Calculated properties

When SiH₃N(CH₃)₂* → SiH₂N(CH₃)₂* + H* on Si-terminated C54-TiSi₂(111) with preadsorbed CH₃CH(CH₃)O at 4.4 nm⁻² (surface cell area 1.36 nm²) is calculated with harmonic transition-state theory on rev-vdW-DF2 (remark: this method missed its lab check on clean surfaces' barriers; the layer has a lower arrangement that the search missed; the surface itself rearranges; counts from the reactant's rearranged layer; the top may be too high, as its layer is in a higher form than the reactant's; the search may have missed a lower arrangement of the layer; may be too fast, as any rise to the separated fragments isn't counted), the log10 of the reactive sticking coefficient at 300 °C, neglecting site blocking by the layer is -17.4. When a nearest-neighbor Hᵢ–Ti(Mg) pair in magnesium monoxide in #225 (charge 0, spin 1/2, about Cs symmetry, nucleus: O with 6 Mg at 2.03 to 2.19 Å and 1 H at 2.04 Å, 3.65 Å from the atom with the most spin) is calculated with DD-PBE0 on HSE06 geometries, the a_iso(¹⁷O) is 6.07 MHz, the ¹⁷O anisotropic HFCC A_aniso (A∥ = A_iso + 2A_aniso) is 0.86 MHz, the quadrupolar coupling constant χ of oxygen-17 is 1.00 MHz and the net unpaired spin inside the atomic Voronoi polyhedron is -0.006 electrons. We ran rev-vdW-DF2//r²SCAN+rVV10 on the etch step (*Si)2(*SiF)SiF + CF3(g) → (*Si)(*SiF)SiF(CF3) + *Si• (CF3• breaking the Si-Si back bond) on silicon (100) surface in the 2×1 reconstruction with one fluorine atom at each end of every dimer (1.18 nm² surface cell) (remark: not checked against measurements) and found that its energy of adsorption before reaction (negative = favourable) is -0.20 eV and its relative energy of the product (separated reactants = 0) is -0.70 eV. We ran harmonic transition-state theory on optB88-vdW//rev-vdW-DF2 on *SiH₄ + *Cl → *SiH₃ + *HCl on tetragonal MoSi₂(112), Si-terminated, with 8.1 Cl/nm² preadsorbed (surface cell area 1.24 nm²) (remark: the same calculation in rev-vdW-DF2 missed its lab check on clean surfaces' barriers; the surface itself rearranges; the layer has a lower arrangement that the search missed; the barrier may be too high, as the path starts above the reactants' lowest state; the layer rearranges into a higher form than its reference, and a lower one may exist; may include a further rebuilding of the surface) and found that its log10 of the forward rate constant in site⁻¹ s⁻¹ at 200 °C and unit coverages is -10.2, its log10 of the forward rate constant in site⁻¹ s⁻¹ at 300 °C and unit coverages is -6.4 and its log10 of the forward rate constant in site⁻¹ s⁻¹ at 400 °C and unit coverages is -3.7. When rhenium-doped 2H-MoSe₂ (P63/mmc) at a doping level of 6.7×10²⁰ atoms/cm³ (4.17% Mo-site substitution) (periodically doped bulk layered solid, neutral dopants, cell held at the pristine r2SCAN+rVV10 size and shape, no spin-orbit interaction) is calculated with TASK on r²SCAN+rVV10 geometries (remark: the same calculation in HSE06 missed its lab check; the sampled k-points may miss some valleys), the electron Drude effective mass is 0.740 m_e and the ω_p (unscreened) is 1.12 eV. When Ru(CH₂CHCHCH₂)(CO)₃* + O* → Ru(CH₂CHCHCH)(CO)₃* + OH* on Ru(0001) (10.1 O/nm² precoverage) (surface cell area 1.59 nm²) is calculated with harmonic transition-state theory on r²SCAN+rVV10//rev-vdW-DF2 (remark: the same calculation in rev-vdW-DF2 missed its lab check on clean surfaces' barriers; a ligand is bound by another atom than usual; may be too fast, as any rise to the separated fragments isn't counted), the log10 of the forward rate constant in site⁻¹ s⁻¹ at 200 °C and unit coverages is -4.4, the log10 of the forward rate constant in site⁻¹ s⁻¹ at 300 °C and unit coverages is -0.8 and the log10 of the forward rate constant in site⁻¹ s⁻¹ at 400 °C and unit coverages is 1.8. We ran DFT (PBEsol) on F at the Σ7 (321)[-111] symmetric tilt grain boundary in fcc Cu (one solute atom per 0.96 nm²) (remark: only its sign in r2SCAN was checked against measurements) and found that its Rice-Wang embrittlement energy per solute atom, signed negative for embrittlers and positive for cohesion enhancers, solute not redistributed after cleavage is -1.76 eV. We ran hybrid DFT (HSE06) on a regular Ge-O bond near the GeO₂/Ge(001) interface (1.4 Å into the amorphous GeO2 from interface 1, total charge 0, reaction: among the atoms of Ge-O + H2O, a step that breaks Ge-O and O-H and forms Ge-O and O-H) (remark: one path at one site in one model; a more direct path may be much lower; more than one step, with one saddle converged; not checked against measurements) and found that its saddle-point energy relative to the neutral site and H₂O at infinite separation is 0.69 eV. We ran r²SCAN+rVV10 on an MFM capacitor at 0 V (ferroelectric: Pca21 Hf₀.₅Zr₀.₅O₂ (111), both electrodes: Ir (111)) (6 cation planes thick, ordered alloy, fcc Ir strained to fit the film, abrupt single-domain model, polarization counted from cubic fluorite, with 1/2 O added and 1/2 H added for each outermost cation at its top interface, polarized toward the top interface) (remark: not checked against measurements) and found that its normal component of the zero-field polarization for the geometry of the film's central layers, measured from centrosymmetric cubic fluorite is 41.2 μC/cm², its electric flux density D at mid-thickness of the film is 43.4 μC/cm², its mid-film ε_⊥ (vs. bulk clamped to the film's in-plane lattice) is -0.3 % and its average out-of-plane polar cation–anion displacement in the bulk is 0.17 Å. We ran rev-vdW-DF2 on Al(CH₃)F* dissociation to AlF* + CH₃* on Ni₂Al₃(101̄1)-Al (remark: this method puts whole depositions too far uphill) and found that its reaction energy for separately adsorbed reactants and products is -0.28 eV. When the gas-phase dissociative ionization e⁻ + BH(NMe2)2 → BH(NMe2) + NMe2⁺ (rearranged) + 2 e⁻ is calculated with r²SCAN-D4//ωB97X-D3(BJ) (remark: not checked against measurements), the E_th (thermochemical, 0 K) is 10.41 eV. We ran harmonic transition-state theory on optB88-vdW//rev-vdW-DF2 on the reaction Ir(CH2CHCH2)(CO)3* + O* → Ir(CH2CCH2)(CO)3* + OH* on Ir(211) precovered with 7.7 O per nm² (1.82 nm² cell) (remark: the same calculation in rev-vdW-DF2 missed its lab check on clean surfaces' barriers; an adsorbed state may be short-lived; it may split as it lands; the barrier may be too high, as the path starts above the reactants' lowest state; may be too fast, as any rise to the separated fragments isn't counted) and found that its log10 of the forward rate constant in site⁻¹ s⁻¹ at 200 °C and unit coverages is -7.9, its log10 of the forward rate constant in site⁻¹ s⁻¹ at 300 °C and unit coverages is -4.4 and its log10 of the forward rate constant in site⁻¹ s⁻¹ at 400 °C and unit coverages is -1.9. When one Kr atom in MgSiO₃ (amorphous) (at the minimum-energy site of one simulation cell, centre 2.23 Å from the closest atom of the guest-free glass, closest contact Kr···O = 2.92 Å) is calculated with rev-vdW-DF2 on r²SCAN+rVV10 geometries (remark: not checked against measurements; a learned potential made the glass; bonds of the glass change), the incorporation energy E_inc (free-gas reference, negative means bound) is 0.47 eV. When a surface Ti atom (bonded to 5 O, and to Cl of the adsorbate; 1.6 Å below the adsorbate-free surface's top heavy atom; one of 2 alike) beside intact adsorbed SiHCl3 on hydroxylated anatase TiO₂(001) surface (4.7 terminal OH/nm²) (coverage 0.78 × 10¹⁴ cm⁻²) is calculated with r²SCAN+rVV10 (remark: the real surface's full reconstruction is left out), the shortest Ti–O bond length is 1.76 Å, the longest Ti-O bond distance is 2.14 Å and the bond length between surface Ti and adsorbate Cl is 2.51 Å. When WF₆ adsorbed on an α-cristobalite SiO₂(101) slab carrying 4.9 Si-H per nm² (not dissociated, surface concentration 0.61E14 cm-2) is calculated with HSE06-D3//r²SCAN+rVV10 (remark: not checked against measurements), the adsorption energy, defined as E(adsorbate/surface) − E(surface) − E(free adsorbate) is -0.33 eV. We ran TASK on tin substituting for gallium near the interface of amorphous HfO₂ on amorphous InGaZnO₄ (at a depth of 2.4 Å in amorphous InGaZnO₄ from interface 2) (remark: one site in one model; shallow levels aren't counted) and found that its equilibrium charge state over the entire bandgap of amorphous InGaZnO₄ is 1 e. When wurtzite GaN with Sr on 4.17% of the cation sites and Ge on 4.17% of the cation sites (stress-free, one quasi-random Ga44Sr2Ge2N48 cell) is calculated with DFT (r2SCAN) (remark: not checked against measurements), the clamped static relative permittivity perpendicular to the c axis is 10.00 and the static dielectric constant along c at fixed strain is 11.09. We ran hybrid DFT (HSE06) on a vacancy on the Ga site near the interface of SiO₂ on both polar surfaces of Al₀.₂₅Ga₀.₇₅N (interface 1, metal-polar (0001) surface of Al₀.₂₅Ga₀.₇₅N adjoining SiO₂: site 3.2 Å within Al₀.₂₅Ga₀.₇₅N, bonded to 4 N) (remark: one site in one model; a broken-symmetry spin state) and found that its M_tot (spin) for charge state +1 is 0.00 μ_B, its shortest N···N separation across the vacancy, charge state +1 is 3.60 Å and its highest Hirshfeld atomic spin density, on N, q = +1 is 0.78 μ_B. When interstitial H near the interface of Al2O3 on In-terminated InAs(001) (0.1 Å into the amorphous Al2O3 from interface 2, the lower cation-terminated (001) face of InAs against Al2O3, bonded to 1 O at charge +1, bonded to 1 O at charge -1, Fermi level at the VBM of InAs, against H2 molecules) is calculated with hybrid DFT (HSE06) (remark: one site in one model; includes a wider rearrangement of the stack; the H stays a proton, with its electrons on the stack's own atoms; a charge may be bound only by the small cell; not checked against measurements), the formation energy, charge state 0 is -0.70 eV. We ran HSE06 on r²SCAN geometries on an O atom (bonded to 4 In at 2.08 to 2.29 Å) (the higher in coupling of 2 such) in a-In₂O₃ (undefected host, quenched structure no. 6) (remark: such values missed their lab check; a learned potential made the glass) and found that its electric quadrupole coupling constant C_Q of the O-17 nucleus is 2.39 MHz. When the reaction Cl* + H* → HCl(g) (recombinative desorption) at two top atoms that face each other across a trough (Ga-Cl and P-H) on otherwise clean GaP(110) (1.25 nm² supercell) is calculated with r²SCAN+rVV10, the ZPE correction to the reaction energy, to the separated products is -0.07 eV. When gaseous SnMe3(dmae) (name: (2-dimethylaminoethoxo)trimethyltin) is calculated with binary-encounter-Bethe (BEB) theory on G0W0 levels//ωB97X-D3(BJ) (remark: not checked against measurements), the 10 eV total electron ionisation (EI) cross-section is 0.274 Å², the 12 eV total electron ionisation (EI) cross-section is 1.44 Å², the 15 eV total electron ionisation (EI) cross-section is 4.29 Å², the 20 eV total electron ionisation (EI) cross-section is 11.1 Å², the 30 eV total electron ionisation (EI) cross-section is 20.8 Å² and the 50 eV total electron ionisation (EI) cross-section is 28.5 Å². We ran PBEsol ΔSCF on r²SCAN geometries on Ca on Y's site next to Hf on Y's site in cubic Y2O3 in Ia-3 (charge 0, on the Y site with 6 O at 2.25 to 2.33 Å and the Y site with 6 O at 2.28 Å, atom: Ca with 6 O at 2.35 to 2.46 Å, part of the defect) (remark: such values missed their lab check, which had only other elements) and found that its ΔE_B(Ca 2p) relative to Ca_Y (q = -1) is 0.36 eV. When the gas-phase dissociative electron attachment e⁻ + BBr3(NHMe2) → BBr3⁻ + HNMe2 is calculated with ωB97M-V//ωB97X-D3(BJ) (remark: not checked against measurements), the E_th (thermochemical, 0 K) is 0.69 eV. We ran r²SCAN+rVV10 on tetragonal Hf₀.₅Zr₀.₅O₂ (P42/nmc) (ε_xx = ε_yy = -1% referred to the polar phase's (011) plane, this phase's own lowest-energy orientation, one SQS realization, Hf₁₆Zr₁₆O₆₄) and found that its mean Hf bond length is 2.137 Å. We ran PBEsol ΔSCF on r²SCAN+rVV10 geometries on a C atom (in C4H10AlO2; bonded to 3 H and O) of the adsorbed product of the step O-AlMe(OiPr)* + H2O2 → O-Al(OMe)(OiPr)* + H2O (earlier: AlMe2(OiPr) monomer binds at O-H and loses Me as CH4) on hydroxylated α-Al2O3(0001), with 15.3 bridging OH per nm² (coverage 0.73 per nm²) (remark: its lab check passed, but had no case like this; the product may have lower forms) and found that its BE(C 1s) relative to E_vac of the surface prior to adsorption (single-line experimental calibration) is 290.17 eV. We ran HSE06 ΔSCF on r²SCAN geometries on an O atom (of a hydroxyl; neighbours Ga at 1.86 Å (which has 4 O), In at 2.32 Å (4 O); H at 0.989 Å; 0.99 Å from the defect) at interstitial H (charge -1; as a hydroxyl; nearest metals Ga at 2.4 Å, In at 2.6 Å, Ga at 2.7 Å, Ga at 2.9 Å and Ga at 2.9 Å) in amorphous In-Ga oxide (In:Ga = 1:5) (remark: a learned potential made the glass; metals trap two of the electrons, and in HSE06 such forms are almost never as stable as charge +1; without the cell's charged background, about 0.2 eV higher per unit of positive charge) and found that its O 1s XPS binding energy shift vs. the mean over O atoms in the defect-free film is 0.86 eV. When gaseous SiMe3Cl (name: chlorotrimethylsilane) is calculated with binary-encounter-Bethe (BEB) theory on G0W0 levels//ωB97X-D3(BJ) (remark: not checked against measurements), the 12 eV total electron ionisation (EI) cross-section is 0.254 Å², the 15 eV total electron ionisation (EI) cross-section is 1.89 Å², the 20 eV total electron ionisation (EI) cross-section is 5.95 Å², the 30 eV total electron ionisation (EI) cross-section is 11.5 Å², the 50 eV total electron ionisation (EI) cross-section is 15.6 Å² and the 70 eV total electron ionisation (EI) cross-section is 16.3 Å². When a single Ag adatom on Rh(111) under 3% of biaxial compression is calculated with DFT (PBEsol), the shortest interatomic distance to Rh at the top of the lowest hopping barrier is 2.62 Å, the height above the topmost atom of the clean surface at the saddle point of the lowest-barrier hop is 2.23 Å, the Bader charge at the transition state for the most favourable hop is 0.15 e and the Hirshfeld spin moment (absolute value) of the diffusing adatom at the top of the lowest hopping barrier is 0.00 μ_B. When the decomposition of AlI₃* to AlI₂* + I* over aluminum-terminated Al₃Ta(110) with preadsorbed chlorine (8.6 atoms/nm²) (surface cell area 1.4 nm²) is calculated with rev-vdW-DF2 (remark: this method missed its lab check on clean surfaces' barriers; the layer has a lower arrangement that the search missed; the surface itself rearranges; counts from the reactant's rearranged layer; may include a further rebuilding of the surface; it binds differently on the clean surface), the difference in gas-referenced transition-state energy between the covered and clean surfaces (covered − clean) is 2.77 eV. We ran ωB97M-V/C-PCM//B3LYP-D4 on the aqueous reaction H3PO4 + [SiF3(OAl(OH)3)]⁻ → SiF3(OP(O)(OH)2) + [Al(OH)4]⁻ (undissociated molecules at 1 mol/L in pure water, no explicit solvent) (remark: checked against only a few measurements) and found that its ΔG at 25 °C is 73.1 kJ/mol. When Re on Si's site in 4H-SiC in P63mc (4H polytype, charge +2, spin 1/2, on the quasi-cubic site of Si, about C1 symmetry, nucleus: Si with 4 C at 1.87 to 1.94 Å, 3.18 Å from the atom with the most spin) is calculated with r²SCAN on HSE06 geometries, the net unpaired spin inside the atomic Voronoi polyhedron is 0.016 electrons.